Calculated properties

compound; symmetry; functional; remark; result
O8Si3Ti; R3m; r²SCAN; doubtful: it includes the strain energy of another functional's geometry; formation energy -3.05 eV/atom
O5PbSbV; P-1; PBE+U; -; volume 17.1 Å³/atom